LAK on r2SCAN geometries run on 3C-SiC:In (F-43m, [In] = 3.0×10²¹ cm⁻³, 6.25% of Si sites), neutral dopants arranged periodically, fixed undoped r2SCAN cell, without spin-orbit interaction (remark: not checked against measurements; its carriers are neither clearly free nor bound) finished: host-core-aligned shift of the conduction band minimum (CBM) with doping = 0.181 eV, remaining spectral weight at the bottom of the conduction band = 93 %, In contribution to the conduction band minimum = 6.4 %